We ran r2SCAN on SnMg2LaSi (I4mm) and found that its quadrupole coupling size (Mg) is 1.36 MHz, its highest NQR line (Mg) is 0.403 MHz, its field gradient Vzz (Sn) is 16.8 ×10²¹ V/m², its field gradient's asymmetry (Sn) is 0.00, its field gradient Vzz (Si) is 3.59 ×10²¹ V/m² and its field gradient's asymmetry (Si) is 0.00. When AlBiSr2O6 (I4/m) is calculated with r2SCAN, the quadrupole coupling size (Bi) is 19.8 MHz, the highest NQR line (Bi) is 3.29 MHz, the field gradient Vzz (Al) is 0.70 ×10²¹ V/m², the field gradient's asymmetry (Al) is 0.00, the quadrupole coupling size (Al) is 2.48 MHz and the highest NQR line (Al) is 0.743 MHz. We ran r2SCAN on BaCr2S3 (Cmcm) and found that its quadrupole coupling size (Cr) is 8.97 MHz and its highest NQR line (Cr) is 4.65 MHz. We ran r2SCAN on ZnPtIrSc (Pmmm) and found that its quadrupole coupling size (Zn) is 4.50 MHz and its highest NQR line (Zn) is 1.35 MHz. We ran r2SCAN on RuLa2Ca2 (P4/mmm) and found that its quadrupole coupling size (Ru) is 120 MHz and its highest NQR line (Ru) is 36.1 MHz. When Pt3MgBa2Ge4 (P-4m2) is calculated with r2SCAN, the quadrupole coupling size (Mg) is 0.802 MHz and the highest NQR line (Mg) is 0.240 MHz. When MnGa2Se4 (I-42m) is calculated with r2SCAN, the quadrupole coupling size (Ga) is 1.04 MHz, the highest NQR line (Ga) is 0.518 MHz, the field gradient Vzz (Se) is -23.5 ×10²¹ V/m² and the field gradient's asymmetry (Se) is 0.59. When Li2ScAsSe4 (P2/m) is calculated with r2SCAN, the quadrupole coupling size (As) is 10.4 MHz and the highest NQR line (As) is 5.53 MHz. We ran r2SCAN on ordered Hf0.125Zr0.75Ti0.125 (Amm2) and found that its quadrupole coupling size (Ti) is 9.14 MHz and its highest NQR line (Ti) is 1.96 MHz. We ran r2SCAN+rVV10 on BiBa8Sb3At4 (R-3m) and found that its quadrupole coupling size (Sb) is 63.2 MHz and its highest NQR line (Sb) is 18.9 MHz. When ZnBaAsO (P-3m1) is calculated with r2SCAN, the quadrupole coupling size (Zn) is 4.11 MHz, the highest NQR line (Zn) is 1.23 MHz, the field gradient Vzz (As) is 18.3 ×10²¹ V/m², the field gradient's asymmetry (As) is 0.00, the quadrupole coupling size (As) is 137 MHz and the highest NQR line (As) is 68.7 MHz. We ran r2SCAN on ZnCo2Mn (P4/mmm) and found that its quadrupole coupling size (Co) is 26.1 MHz, its highest NQR line (Co) is 5.59 MHz, its field gradient Vzz (Zn) is -1.55 ×10²¹ V/m², its field gradient's asymmetry (Zn) is 0.00, its quadrupole coupling size (Zn) is 4.59 MHz and its highest NQR line (Zn) is 1.38 MHz.